Computed values

Formula, Symmetry, Functional, Electron DOS mass [m_0], Hole density-of-states effective mass [m_0]
tellurium trioxide, "R32, #155", "r2SCAN+rVV10, without spin-orbit coupling, at 300 K", 0.35, 12.82